With rev-vdW-DF2, we obtain for W3MoS5Te2Se (Pm) a mass per unit volume of 7.749 g/cm^3, an average nearest-neighbor distance ⟨dNN⟩ of 2.474 Å, a cell length a of 5.628 Å, a cell length b of 3.277 Å, a lattice parameter c of 13.27 Å and a cell angle beta (conventional cell) of 91.08 deg.
Calculations on the Fe_Ni defect in ilmenite nickel titanate (12.5% Fe doping) with r²SCAN (remark: not the ground state) yield a total spin magnetic moment of the cell of 18 μB and a maximum spin magnetic moment on a single atom of 3.487 μB.
Calculations on the Ga_i^0 defect in nickel gallium sulfide (No. 12) (vs. pure elements, 28 atoms/cell) with LDA (remark: doubtful: it includes the strain energy of another functional's geometry) yield an E_form of 0.09 eV.
Calculations on a neutral C vacancy (next to 4 Ta and 2 Ti) in TaTiC2 (P4/mmm) (32-atom cell, from the pure elements) with PET-OMat-S (machine-learned potential) yield an E_form of 0.79 eV.
With GGA-PBEsol, we obtain for BaPbHfZrO6 (Pmmm) an atomic volume of 14.3 Å3/atom.
Calculations on NiPt3Ge2Si2 (No. 6) with GGA-PBE yield an atomic volume of 15.4 Å3/atom.
Calculations on the (110) CoRhAl2 surface (No. 123) (6.2 Å thin film) with optB88-vdW (remark: doubtful: it includes the strain energy of another functional's geometry) yield a specific surface energy of 2.17 J/m^2.
Calculations on Fe2SbAsS2 (No. 2) with MACE-MPA-0 (machine-learned potential) (remark: without LO-TO splitting) yield a highest-frequency Γ mode without LO–TO splitting of 396 cm-1.